Q: What does hybrid DFT (HSE06) give for Bi6TeO12 (R-3)?
A: The theoretical VBM–CBM gap is 3.53 eV.